{"formula": "CaNi5", "sg": "P6/mmm", "case": "(10-10) surface, ending in CaNi over Ni", "xc": "r²SCAN", "work function [eV]": 3.2}
{"formula": "tetragonal MgTaIr₂", "sg": "I4/mmm", "case": "(1 0 1) facet, a half-occupied layer of Mg termination above Ir", "xc": "r²SCAN", "work function [eV]": 4.1}
{"formula": "rhombohedral Co₄GaGe₃", "sg": "R3", "case": "(101̄1) facet, CoGe termination above Ge", "xc": "r²SCAN", "work function [eV]": 4.6}
{"formula": "hexagonal HoAgPb", "sg": "P6₃mc", "case": "(101̄2) facet, Pb termination above Ho₂Ag", "xc": "r²SCAN", "work function [eV]": 4.0}
{"formula": "Sc2AlSi2", "sg": "P4/mbm", "case": "(100) surface, ending in half a plane of Al over Si", "xc": "r²SCAN", "work function [eV]": 4.3}
{"formula": "monoclinic Ca₂Cu₃Si", "sg": "Cm", "case": "(2 0 1̄) facet, CaCu termination above Cu", "xc": "r²SCAN", "work function [eV]": 2.7}
{"formula": "T2-phase Ta₅GeB₂", "case": "(1 0 1) facet, B termination above Ta", "xc": "r²SCAN", "work function [eV]": 4.2}
{"formula": "BaCuP", "sg": "P63/mmc", "case": "(0001) surface, ending in half a plane of Ba over CuP", "xc": "r²SCAN", "work function [eV]": 1.7}
{"formula": "tetragonal Ho₂CdGe₂", "sg": "P4/mbm", "case": "(0 0 1) facet, CdGe₂ termination above 2 Ho", "xc": "r²SCAN", "work function [eV]": 4.7}
{"formula": "tetragonal PdCrTeO₆", "sg": "P4₂nm", "case": "(1 0 0) facet, 3 O termination above PdCrTe", "xc": "r²SCAN", "work function [eV]": 6.6}
{"formula": "trigonal InRu₂O₆", "sg": "P3̄m1", "case": "(202̄1) facet, 4 O termination above Ru₂O₂", "xc": "r²SCAN", "work function [eV]": 5.5}
{"formula": "monoclinic Y₆S₅", "sg": "C2/m", "case": "(0 0 1) facet, a half-occupied layer of S termination above 3 Y", "xc": "r²SCAN", "work function [eV]": 4.2}
{"formula": "cubic Ba₆In₂O", "sg": "Fm3̄m", "case": "(2 1 0) facet, a half-occupied layer of Ba₂In₂ termination above Ba", "xc": "r²SCAN", "work function [eV]": 2.3}
{"formula": "orthorhombic RhCuGa₂", "sg": "Cmme", "case": "(0 0 1) facet, 2 Cu termination above Ga", "xc": "r²SCAN", "work function [eV]": 4.4}
{"formula": "CrB-type vanadium monoboride", "case": "(0 0 1) facet, VB termination above VB", "xc": "r²SCAN", "work function [eV]": 4.0}
{"formula": "monoclinic Ca₂Pt₂Ge", "sg": "C2/c", "case": "(1 1 1̄) facet, CaGe termination above Pt", "xc": "r²SCAN", "work function [eV]": 3.1}
{"formula": "monoclinic AgCu₃F₉", "sg": "P2₁/m", "case": "(0 0 1) facet, Ag termination above 2 F", "xc": "r²SCAN", "work function [eV]": 6.8}
{"formula": "orthorhombic cobalt sulfarsenide (CoAsS)", "sg": "Pmn2₁", "case": "(0 0 1) facet, S termination above Co", "xc": "r²SCAN", "work function [eV]": 5.2}
{"formula": "cubic Fe₇Co", "sg": "Im3̄m", "case": "(1 0 0) facet, 4 Fe termination above Fe₃Co", "xc": "r²SCAN", "work function [eV]": 3.7}
{"formula": "monoclinic bismuth (Bi)", "sg": "C2/m", "case": "(0 0 1) facet, Bi termination above Bi", "xc": "r2SCAN+rVV10", "work function [eV]": 4.0, "experiment": "Bi (rhombohedral, R-3m): work function 4.34 eV"}
{"formula": "Fe2P-type dimanganese phosphide", "case": "(0001) facet, Mn₃P₂ termination above Mn₃P", "xc": "r²SCAN", "work function [eV]": 4.4}
{"formula": "orthorhombic Sr₅Cd₂Sb₅F", "sg": "Cmcm", "case": "(0 0 1) facet, a half-occupied layer of Sr termination above Sb", "xc": "r2SCAN+rVV10", "work function [eV]": 3.4}
{"formula": "cubic Zr₃Ta₃N", "sg": "Fd3̄m", "case": "(1 0 0) facet, 4 Zr termination above Zr", "xc": "r²SCAN", "work function [eV]": 3.5}
{"formula": "orthorhombic Co₃Al₂B₂", "sg": "Cmmm", "case": "(0 1 0) facet, Al termination above Co", "xc": "r²SCAN", "work function [eV]": 3.5}
{"formula": "α-divanadium carbide", "case": "(0 0 1) facet, V termination above C", "xc": "r²SCAN", "work function [eV]": 3.3}
{"formula": "La3Co2Zn2", "sg": "C2/m", "case": "(20-1) surface, ending in LaZn over Co", "xc": "r²SCAN", "work function [eV]": 2.8}
{"formula": "hexagonal SrPdAu₄", "sg": "P6̄m2", "case": "(101̄0) facet, a half-occupied layer of Au termination above SrAu", "xc": "r²SCAN", "work function [eV]": 3.9}
{"formula": "orthorhombic TbIrSi", "sg": "Pnma", "case": "(1 0 1) facet, Tb₂Si termination above Ir", "xc": "r²SCAN", "work function [eV]": 2.9}
{"formula": "orthorhombic CaLa₃Au₂", "sg": "Pmc2₁", "case": "(0 0 1) facet, Ca termination above La", "xc": "r²SCAN", "work function [eV]": 2.7}
{"formula": "monoclinic MnCr₂Se₆", "sg": "C2/m", "case": "(2 0 1̄) facet, 3 Se termination above MnCr₂", "xc": "r2SCAN+rVV10", "work function [eV]": 6.0}
{"formula": "cubic thallium (Tl)", "sg": "Im3̄m", "case": "(1 0 0) facet, Tl termination above Tl", "xc": "r²SCAN", "work function [eV]": 3.5, "experiment": "Tl (β, Im-3m): work function 3.78 eV (polycrystal, 533 K, photoemission)"}
{"formula": "orthorhombic CaIr₂O₆", "sg": "Pnma", "case": "(0 1 0) facet, CaO₂ termination above O", "xc": "r²SCAN", "work function [eV]": 4.3}